Calculated properties

Compound  Method  Result
P-3m1 Sb2Te(0001) on Cmcm VB(010)  r2SCAN+rVV10  work of separation 2.34 J/m^2; shortest nearest-neighbor distance across the interface 2.56 Å; junction contact potential 0.49 eV
β-AlGaO₃/β-AlIn₀.₂₅Ga₀.₇₅O₃ heterostructure on β-AlGaO₃(010)  a dielectric-dependent hybrid with spin–orbit coupling  E_c(β-AlIn₀.₂₅Ga₀.₇₅O₃) - E_c(β-AlGaO₃) -0.544 eV; computed band gap E_g of β-AlGaO₃ 6.405 eV; computed band gap E_g of β-AlIn₀.₂₅Ga₀.₇₅O₃ 5.922 eV
C2/m CuAl(11-2) on P63/mmc WS2(0001)  r2SCAN+rVV10  shortest nearest-neighbor distance across the interface 2.30 Å; interface dipole (ID) -0.07 eV
Ni(001) on BiOCl(001) (matlockite structure)  r2SCAN+rVV10 with HSE06 band edges  Schottky barrier Φ_n -0.08 eV